Simulation summary

- otherwise saturated Cl/Si(001)-(2×1) surface, reaction F* + H* → HF(g) (recombinative desorption) at the two atoms of one dimer (Si-F and Si-H), 2.36 nm² cell: r2SCAN+rVV10 (remark: its k-points omit Γ, so the gap may be too wide) pre-reaction HOMO level of the slab relative to E_vac -6.35 eV, lowest unoccupied eigenvalue of the slab prior to the step (E_vac = 0) -4.51 eV, highest occupied orbital energy E_HOMO of the reacted slab (vacuum level at zero, any gaseous product desorbed) -6.06 eV, position of the reacted slab's lowest empty electronic state relative to E_vac after release of any product gas -4.90 eV
- monolayer ZrS2 supported by a polar CuBiP2S6 monolayer, √3×√3 on 1×1 cells, rotated by 30°, the polar layer strained to fit, the polar layer's dipole towards ZrS2, which lies on its side with the Cu: rev-vdW-DF2 (remark: not checked against measurements; this method probably binds layers somewhat too strongly) interlayer binding energy Eb 18.69 meV/Å^2